DFT results

HSE06 with spin-orbit coupling run on triclinic TlGeF3 in P1 finished: calculated band gap = 3.88 eV
DD-RSH-CAM with spin-orbit coupling run on orthorhombic Cs2SiAs2 in Ibam finished: calculated band gap = 2.22 eV
HSE06 hybrid DFT run on HfSe2S in P21/m finished: calculated band gap = 1.07 eV
r2SCAN meta-GGA run on hexagonal GaYO3 in P63cm finished: calculated band gap = 3.63 eV